Q: What does r2SCAN give for NbPt2Cu (I4/mmm)?
A: The V/N is 14.8 Å^3/atom.

Q: What does r2SCAN give for Sc₂CuKS₄ (Cmcm)?
A: The V/N is 20.2 Å^3/atom.

Q: What does r2SCAN+rVV10 give for InSc₂Te₄ (Cmcm)?
A: The V/N is 29.3 Å^3/atom.

Q: What does r2SCAN+rVV10 give for HgAlSe (P-6m2)?
A: The V/N is 26.9 Å^3/atom.

Task: estimate the r2SCAN result for Pt₅CaSb (R3̄).
Answer: V/N 18.3 Å^3/atom

Task: estimate the r2SCAN result for Ga₂Zn₅Cu₁₂ (C2/m).
Answer: V/N 12.6 Å^3/atom

Task: estimate the r2SCAN+U result for neptunium(VI) oxide (I4/mcm).
Answer: V/N 18.0 Å^3/atom

Q: What does r2SCAN give for Zr4FeRh (I422)?
A: The V/N is 19.5 Å^3/atom.

Q: What does r2SCAN+rVV10 give for IrAg₂NaCl₈ (P2/m)?
A: The V/N is 22.9 Å^3/atom.

Task: estimate the r2SCAN result for Au3BiSb (P-1).
Answer: V/N 22.6 Å^3/atom

Q: What does r2SCAN+rVV10 give for CdCa₄Se₅ (R3̄m)?
A: The V/N is 25.1 Å^3/atom.

Q: What does r2SCAN+rVV10 give for C14H18N2O3S (P-1)?
A: The V/N is 9.3 Å^3/atom.

Task: estimate the r2SCAN+U result for KPbNpCl6 (P-31c).
Answer: V/N 34.4 Å^3/atom

Task: estimate the r2SCAN result for Cr₂ScS₄ (Imma).
Answer: V/N 18.5 Å^3/atom

Q: What does r2SCAN+rVV10 give for In₂TmTlCl₆ (R3̄)?
A: The V/N is 30.9 Å^3/atom.

Task: estimate the r2SCAN result for AuZnSn2 (R3m).
Answer: V/N 23.0 Å^3/atom